DFT results

Compound & Space group & Method & Calculated band gap [eV] & expt. \\
\hline
Co3Nb(PO4)4 & Pm & HSE & 1.82 & - \\
rubidium lanthanum copper sulfide RbLa2CuS4 & Cmcm & HSE & 2.03 & - \\
intermetallic SrIr2In9 & P6/mmm & r²SCAN & 0.00 & - \\
SnS & I4/m & r2SCAN+rVV10 & 0.99 & SnS (phase not stated): band gap 1.1 eV (indirect, bulk) \\
copper ruthenium fluoride Cu3RuF8 & C2 & r²SCAN & 0.00 & - \\
potassium protactinium fluoride K2PaF6 & P4_2/mnm & HSE & 3.16 & - \\
Ag2GeO3 & P2_12_12_1 & HSE & 1.31 & Ag2GeO3 (phase not stated): band gap 1.8 eV \\
sodium strontium thorium oxide Na2SrThO4 & P2/m & HSE & 4.84 & - \\
BaPtSn3 & I4mm & r²SCAN & 0.00 & - \\
C34H28O16 & P-1 & HSE & 1.63 & - \\
RbNaBeBr4 & P21/m & HSE & 5.56 & - \\
lithium cerium bismuth selenide Li3CeBi2Se6 & C2/m & HSE & 2.39 & - \\